{"formula": "FeB-type HfSi (010) surface", "sg": "Pnma", "case": "film thickness 7.6 Å", "xc": "DFT (LDA)", "density of states within about 0.2 eV of the Fermi level [states/eV per atom]": 0.491}
{"formula": "HfWN2 (11-20) surface", "sg": "P-6m2", "case": "film thickness 8.8 Å", "xc": "DFT-r2SCAN", "density of states within about 0.2 eV of the Fermi level [states/eV per atom]": 0.465}
{"formula": "ZnAg3 (0001) surface", "sg": "P63/mmc", "case": "film thickness 6.9 Å", "xc": "DFT-r2SCAN", "remark": "doubtful", "density of states within about 0.2 eV of the Fermi level [states/eV per atom]": 0.266}
{"formula": "WC-type MoN (11-20) surface", "sg": "P-6m2", "case": "film thickness 10.1 Å", "xc": "PBE+rVV10L", "density of states within about 0.2 eV of the Fermi level [states/eV per atom]": 0.551}
{"formula": "NiAs-type BiNi", "sg": "P63/mmc", "xc": "PW91", "density of states within about 0.2 eV of the Fermi level [states/eV per atom]": 0.618, "mean Fermi velocity [10⁵ m/s]": 6.375}
{"formula": "ScMnAu4 (010) surface", "sg": "C2/m", "case": "film thickness 5.4 Å", "xc": "DFT-PBE", "density of states within about 0.2 eV of the Fermi level [states/eV per atom]": 0.642, "spin polarisation near the Fermi level [%]": -9.53, "largest spin moment on one atom [μB]": 4.202}
{"formula": "TiAl3", "case": "(100) film, about 10 Å thick", "xc": "DFT-PBE", "density of states within about 0.2 eV of the Fermi level [states/eV per atom]": 0.723}
{"formula": "CrSi2-type TaGe2 (0001) surface", "case": "film thickness 6.8 Å", "xc": "optB88-vdW", "density of states within about 0.2 eV of the Fermi level [states/eV per atom]": 0.952}